Q: What does r2SCAN give for the (1 1 0) facet of Cu2Se4SnTl2 (No. 42) (16.0 Å thick film)?
A: The ionisation energy is 5.3 eV.

Task: estimate the optB88-vdW result for the (1 1 0) facet of AlAs3In2 (No. 36) (12.4 Å thick film).
Answer: ionisation energy 5.3 eV

Task: estimate the r2SCAN result for the (0 1 0) facet of NaO (No. 71) (14.5 Å thick film).
Answer: ionisation energy 4.0 eV

Task: estimate the PBEsol+D3(BJ) result for the (0 1 0) facet of ordered Cd0.25Hg0.25Zn0.5Te (No. 8) (6.6 Å thick film).
Answer: ionisation energy 5.4 eV

Q: What does vdW-DF2 give for the (0 0 1) facet of AsNaS2 (No. 15) (8.2 Å thick film)?
A: The ionisation energy is 5.3 eV.

Task: estimate the SCAN+rVV10 result for the (10-10) facet of CsH (No. 194) (14.9 Å thick film).
Answer: ionisation energy 2.3 eV

Q: What does rVV10 give for a two-dimensional crystal of ordered W0.5Mo0.5STe (No. 10) (layer count 2)?
A: The ionisation energy is 5.9 eV.

Q: What does PBEsol give for the (0 1 0) facet of IrSSb (No. 29) (18.1 Å thick film)?
A: The ionisation energy is 4.8 eV.